Computed values

| Compound | Space group | Theory | Result |
|---|---|---|---|
| tetragonal La2MgPd4Sb3 | P-4m2 | DFT (r2SCAN) | unscreened plasma energy of free electrons 3.58 eV; least unscreened plasma energy over polarisations 2.89 eV; lowest plasmon 12.57 eV; sunlight absorbed by an opaque piece 49 %; daylight through a 10 nm film 33 %; width of hyperbolic range 0.00 eV |
| tetragonal MoMnCo2 | P4/mmm | DFT (r2SCAN) | unscreened plasma energy of free electrons 4.50 eV; least unscreened plasma energy over polarisations 4.24 eV; lowest plasmon 9.81 eV; sunlight absorbed by an opaque piece 42 %; daylight through a 10 nm film 14 %; width of hyperbolic range 0.00 eV |
| monoclinic Pt2Zn3 | C2/m | DFT (r2SCAN) | unscreened plasma energy of free electrons 6.87 eV; least unscreened plasma energy over polarisations 5.92 eV; lowest plasmon 15.42 eV; plasmonic quality −ε1/ε2 at 633 nm 0.29; sunlight absorbed by an opaque piece 35 %; daylight through a 10 nm film 31 % |
| monoclinic Ag4Al7 | C2/m | DFT (r2SCAN) | unscreened plasma energy of free electrons 6.70 eV; least unscreened plasma energy over polarisations 6.26 eV; lowest plasmon 13.88 eV; plasmonic quality −ε1/ε2 at 633 nm 1.0; sunlight absorbed by an opaque piece 20 %; daylight through a 10 nm film 12 % |